| Formula | Space group | Theory | Remark | Net magnetic moment [μB/atom] |
|---|---|---|---|---|
| tetragonal AgCd₂GaO₄ | I-42m, No. 121 | DFT-r2SCAN | - | 0.00 |
| tetragonal MgCd₂ZnTe₄ | I-4, No. 82 | DFT-HSE06 | - | 0.00 |
| tetragonal scheelite bismuth vanadate | - | DFT-r2SCAN | - | 0.00 |
| tetragonal Ba₂InO₃I | P4/nmm, No. 129 | DFT-r2SCAN | - | 0.00 |
| triclinic MoTe₄Br | P-1, No. 2 | r2SCAN+rVV10 | - | 0.00 |
| orthorhombic Ni₅SnAs₂ | Immm, No. 71 | r2SCAN+rVV10 | - | 0.00 |
| monoclinic NdMoO₄ | C2/c, No. 15 | DFT-HSE06 | 4f moments left out | 0.00 |
| trigonal SrMg₂Sb₂ | P-3m1, No. 164 | DFT-HSE06 | - | 0.00 |
| hexagonal Ca₂Au₆Si₃ | P-62m, No. 189 | DFT-r2SCAN | - | 0.00 |
| tetragonal Cu₂MgSnTe₄ | I-4, No. 82 | r2SCAN+rVV10 | - | 0.00 |
| Al8GeO14 | Pmc21 | DFT-r2SCAN | - | 0.00 |
| monoclinic Bi₄Fe₃ScO₁₂ | C2, No. 5 | DFT-r2SCAN | - | 0.00 |
| orthorhombic TaRuAs | Pnma, No. 62 | DFT-r2SCAN | - | 0.00 |
| rhombohedral antimony trisulfide (Sb₂S₃) | R-3m, No. 166 | rev-vdW-DF2 | - | 0.00 |
| cubic double perovskite strontium aluminum niobate | - | r2SCAN+rVV10 | - | 0.00 |
| hexagonal WRu₃ | P-6m2, No. 187 | r2SCAN+rVV10 | - | 0.00 |